Calculated properties

compound  symmetry  method  remark  result
Sc4HfCu  P4/mmm  PET-OMat-S (machine-learned potential)  -  second-order elastic constant C44 39.79 GPa; Poisson's ratio (Voigt–Reuss–Hill average) 0.303; speed of sound (longitudinal, polycrystalline) 4.393 km s⁻¹; transverse sound velocity v_t of the polycrystalline aggregate 2.335 km s⁻¹; Debye characteristic temperature from elastic data 277.9 K
NaKSeO4  I-4  SevenNet-l3i5 (machine-learned potential)  -  second-order elastic constant C44 3.68 GPa; Poisson's ratio (Voigt–Reuss–Hill average) 0.392; speed of sound (longitudinal, polycrystalline) 3.668 km s⁻¹; transverse sound velocity v_t of the polycrystalline aggregate 1.547 km s⁻¹; Debye characteristic temperature from elastic data 187.7 K
PtS-type platinous oxide  -  PET-OMAD-S (machine-learned potential)  -  second-order elastic constant C44 41.10 GPa; highest Gamma-point phonon wavenumber of the calculated cell 631.3 cm^-1; Poisson's ratio (Voigt–Reuss–Hill average) 0.409; speed of sound (longitudinal, polycrystalline) 4.280 km s⁻¹; transverse sound velocity v_t of the polycrystalline aggregate 1.679 km s⁻¹; Debye characteristic temperature from elastic data 243.0 K
CoMoSi  No. 189  MACE-MPA-0 (machine-learned potential)  -  second-order elastic constant C44 173.3 GPa; Poisson's ratio (Voigt–Reuss–Hill average) 0.318; speed of sound (longitudinal, polycrystalline) 7.048 km s⁻¹; transverse sound velocity v_t of the polycrystalline aggregate 3.644 km s⁻¹; Debye characteristic temperature from elastic data 525.1 K
RbYTe2  R-3m  PET-OMat-S (machine-learned potential)  -  second-order elastic constant C44 17.22 GPa; Poisson's ratio (Voigt–Reuss–Hill average) 0.246; speed of sound (longitudinal, polycrystalline) 3.220 km s⁻¹; transverse sound velocity v_t of the polycrystalline aggregate 1.869 km s⁻¹; Debye characteristic temperature from elastic data 183.6 K
CuAgAsO₄  No. 82  SevenNet-0 (machine-learned potential)  -  second-order elastic constant C44 15.23 GPa; Poisson's ratio (Voigt–Reuss–Hill average) 0.406; speed of sound (longitudinal, polycrystalline) 3.338 km s⁻¹; transverse sound velocity v_t of the polycrystalline aggregate 1.328 km s⁻¹; Debye characteristic temperature from elastic data 183.4 K
GaCu₂Mn  No. 123  SevenNet-0 (machine-learned potential)  not the ground state  second-order elastic constant C44 47.29 GPa; Poisson's ratio (Voigt–Reuss–Hill average) 0.341; speed of sound (longitudinal, polycrystalline) 4.317 km s⁻¹; transverse sound velocity v_t of the polycrystalline aggregate 2.123 km s⁻¹; Debye characteristic temperature from elastic data 301.7 K
Sn₅SeTe₄  No. 166  DFT (PBEsol)  -  second-order elastic constant C44 50.15 GPa; Poisson's ratio (Voigt–Reuss–Hill average) 0.245; speed of sound (longitudinal, polycrystalline) 3.676 km s⁻¹; transverse sound velocity v_t of the polycrystalline aggregate 2.136 km s⁻¹; Debye characteristic temperature from elastic data 227.0 K
stannite-type HgCu₂GeTe₄  -  r2SCAN meta-GGA  -  second-order elastic constant C44 30.64 GPa; Poisson's ratio (Voigt–Reuss–Hill average) 0.310; speed of sound (longitudinal, polycrystalline) 3.492 km s⁻¹; transverse sound velocity v_t of the polycrystalline aggregate 1.831 km s⁻¹; Debye characteristic temperature from elastic data 199.1 K
CuIr₂Mo  No. 123  PET-OMat-S (machine-learned potential)  -  second-order elastic constant C44 144.7 GPa; Poisson's ratio (Voigt–Reuss–Hill average) 0.290; speed of sound (longitudinal, polycrystalline) 4.980 km s⁻¹; transverse sound velocity v_t of the polycrystalline aggregate 2.710 km s⁻¹; Debye characteristic temperature from elastic data 371.8 K
CoAg₂Sr₂O₂S₂  No. 139  MACE-MPA-0 (machine-learned potential)  -  second-order elastic constant C44 26.91 GPa; Poisson's ratio (Voigt–Reuss–Hill average) 0.272; speed of sound (longitudinal, polycrystalline) 4.133 km s⁻¹; transverse sound velocity v_t of the polycrystalline aggregate 2.314 km s⁻¹; Debye characteristic temperature from elastic data 294.4 K
titanium(II) selenide  No. 187  PET-OMAD-S (machine-learned potential)  -  second-order elastic constant C44 122.9 GPa; Poisson's ratio (Voigt–Reuss–Hill average) 0.206; speed of sound (longitudinal, polycrystalline) 6.097 km s⁻¹; transverse sound velocity v_t of the polycrystalline aggregate 3.709 km s⁻¹; Debye characteristic temperature from elastic data 479.5 K
Cd3HgS2Te2  R3m  Stillinger-Weber (force field)  -  second-order elastic constant C44 23.14 GPa; Poisson's ratio (Voigt–Reuss–Hill average) 0.290; speed of sound (longitudinal, polycrystalline) 3.612 km s⁻¹; transverse sound velocity v_t of the polycrystalline aggregate 1.963 km s⁻¹; Debye characteristic temperature from elastic data 212.0 K
SrZrAu2  P4/mmm  PET-OMat-S (machine-learned potential)  -  second-order elastic constant C44 21.90 GPa; Poisson's ratio (Voigt–Reuss–Hill average) 0.334; speed of sound (longitudinal, polycrystalline) 3.111 km s⁻¹; transverse sound velocity v_t of the polycrystalline aggregate 1.554 km s⁻¹; Debye characteristic temperature from elastic data 180.1 K
MgZr2Zn  P4mm  MACE-MPA-0 (machine-learned potential)  -  second-order elastic constant C44 50.99 GPa; Poisson's ratio (Voigt–Reuss–Hill average) 0.279; speed of sound (longitudinal, polycrystalline) 4.521 km s⁻¹; transverse sound velocity v_t of the polycrystalline aggregate 2.504 km s⁻¹; Debye characteristic temperature from elastic data 303.0 K
Al₅CoNbTi  No. 123  PET-OMat-S (machine-learned potential)  -  second-order elastic constant C44 73.53 GPa; Poisson's ratio (Voigt–Reuss–Hill average) 0.265; speed of sound (longitudinal, polycrystalline) 6.566 km s⁻¹; transverse sound velocity v_t of the polycrystalline aggregate 3.714 km s⁻¹; Debye characteristic temperature from elastic data 495.3 K
CdZn4Se2Te3  R3m  Stillinger-Weber (force field)  -  second-order elastic constant C44 25.18 GPa; Poisson's ratio (Voigt–Reuss–Hill average) 0.310; speed of sound (longitudinal, polycrystalline) 4.167 km s⁻¹; transverse sound velocity v_t of the polycrystalline aggregate 2.188 km s⁻¹; Debye characteristic temperature from elastic data 242.7 K
TaCoGe  P4/nmm  MACE-MPA-0 (machine-learned potential)  -  second-order elastic constant C44 38.04 GPa; Poisson's ratio (Voigt–Reuss–Hill average) 0.356; speed of sound (longitudinal, polycrystalline) 4.827 km s⁻¹; transverse sound velocity v_t of the polycrystalline aggregate 2.281 km s⁻¹; Debye characteristic temperature from elastic data 314.0 K
SrNaSCl  No. 160  PET-OMat-S (machine-learned potential)  -  second-order elastic constant C44 10.34 GPa; Poisson's ratio (Voigt–Reuss–Hill average) 0.263; speed of sound (longitudinal, polycrystalline) 4.003 km s⁻¹; transverse sound velocity v_t of the polycrystalline aggregate 2.269 km s⁻¹; Debye characteristic temperature from elastic data 250.4 K
RbBiSe2  R-3m  SevenNet-l3i5 (machine-learned potential)  -  second-order elastic constant C44 15.41 GPa; Poisson's ratio (Voigt–Reuss–Hill average) 0.273; speed of sound (longitudinal, polycrystalline) 2.810 km s⁻¹; transverse sound velocity v_t of the polycrystalline aggregate 1.571 km s⁻¹; Debye characteristic temperature from elastic data 162.3 K
Tl2SeI4  I4/mmm  PET-OMAD-S (machine-learned potential)  -  second-order elastic constant C44 4.33 GPa; Poisson's ratio (Voigt–Reuss–Hill average) 0.300; speed of sound (longitudinal, polycrystalline) 1.874 km s⁻¹; transverse sound velocity v_t of the polycrystalline aggregate 1.002 km s⁻¹; Debye characteristic temperature from elastic data 98.64 K
NiRu₂Mo  No. 123  MACE-MPA-0 (machine-learned potential)  -  second-order elastic constant C44 152.5 GPa; Poisson's ratio (Voigt–Reuss–Hill average) 0.307; speed of sound (longitudinal, polycrystalline) 6.465 km s⁻¹; transverse sound velocity v_t of the polycrystalline aggregate 3.414 km s⁻¹; Debye characteristic temperature from elastic data 477.3 K
Mg3Cd4S5Se2  R3m  MACE-MPA-0 (machine-learned potential)  -  second-order elastic constant C44 13.75 GPa; Poisson's ratio (Voigt–Reuss–Hill average) 0.355; speed of sound (longitudinal, polycrystalline) 4.272 km s⁻¹; transverse sound velocity v_t of the polycrystalline aggregate 2.025 km s⁻¹; Debye characteristic temperature from elastic data 228.6 K
RbCs₃TeHI  No. 107  PET-MAD-S 1.6+D3(BJ) (machine-learned potential)  -  second-order elastic constant C44 4.81 GPa; highest Gamma-point phonon wavenumber of the calculated cell 603.3 cm^-1; enthalpy of mixing ΔH_mix from the I4mm end members Cs₄TeHI and Rb₄TeHI 17.09 meV/atom; Poisson's ratio (Voigt–Reuss–Hill average) 0.271; speed of sound (longitudinal, polycrystalline) 2.269 km s⁻¹; transverse sound velocity v_t of the polycrystalline aggregate 1.273 km s⁻¹